DFT results

1. As3PTe6 (space group Cm): LDA (remark: doubtful: it includes the strain energy of another functional's geometry) mixing enthalpy with respect to C2/m As2Te3 and C2/m P2Te3 5.462 meV/atom